{"formula": "Si2CGe", "sg": "Cm", "case": "neutral Si vacancy (site 6 of 6), 24-atom cell, from the pure elements", "xc": "PET-OMat-S (machine-learned potential)", "formation energy E_f [eV]": 1.37}
{"formula": "Zr3S2Se4", "sg": "R3", "case": "As substituting for S (site 2 of 2), 1 in 8", "xc": "PBE+D3(BJ)", "remark": "doubtful", "substitution energy [eV]": 2.40}
{"formula": "trigonal MgCdZn2O4(11-20) slab", "sg": "P3m1", "case": "8.2 Å thick", "xc": "LDA", "calculated minimum direct energy gap [eV]": 1.310}
{"formula": "tetragonal Ge2CO2", "sg": "I-4m2", "case": "isolated sheet, 4 ML", "xc": "LAK", "E_vac − E_VBM [eV]": 7.99}
{"formula": "theta-Al2O3", "sg": "C2/m", "case": "(100) surface, 22.9 Å film", "xc": "HSE06@PBE", "E_vac − E_VBM [eV]": 8.15}
{"formula": "monoclinic HfZrTi2Si8", "sg": "Cm", "xc": "rev-vdW-DF2", "N(E) within ~0.4 eV of EF [states/eV per atom]": 0.289}
{"formula": "monoclinic Ge2BiSbTe5(010) slab", "sg": "Cm", "case": "9.1 Å thick", "xc": "PBEsol", "mean nearest-neighbour distance [Å]": 2.801, "extent of the slab's atomic coordinates along the surface normal [Å]": 6.683, "smallest interatomic separation [Å]": 2.682}
{"formula": "tetragonal FeNiO2", "sg": "P4/mmm", "xc": "PBE", "net spin moment [Bohr magnetons per atom]": 1.50}